Calculated properties

Li3PS2Se2 (Fmm2) by r²SCAN → electron band mass 0.62 mₑ
NbW₂Mo₂ intermetallic (Fmm2), +1.5% equibiaxial strain in (001) by GGA-PBEsol → density of states within about 0.2 eV of the Fermi energy 0.485 states/eV per atom, energy relative to the unstrained structure 9.156 meV/atom, mean in-plane stress σ_∥ (positive = tensile) 6.279 GPa
CsNaPb2F6 (R3) by GGA-PBE → formation enthalpy -2.5 eV atom⁻¹
tin hafnium sulfide SnHfS₄ (P3m1) by PBE+D3(BJ) → atomic volume 22 Å^3/atom
tantalum niobium vanadium oxide TaNbV₂O₁₀ (Pm), -2% uniaxial strain parallel to [010] by MACE-MPA-0 (machine-learned potential) → energy relative to the unstrained structure 3.049 meV/atom, uniaxial tensile stress (negative in compression) -3.562 GPa
AlGaPAs (Pmc2₁), applied [001]–[010] shear of +2.4% by LAK (remark: doubtful) → electron band mass 0.27 mₑ
In₂NAs (R3m) by GGA-PBE → density of states within about 0.2 eV of the Fermi energy 0.118 states/eV per atom
barium lanthanum cobalt oxide BaLaCo₂O₆ (P4/mmm), -2% equibiaxial strain in (001) by MACE-MPA-0 (machine-learned potential) → atomic volume 12 Å^3/atom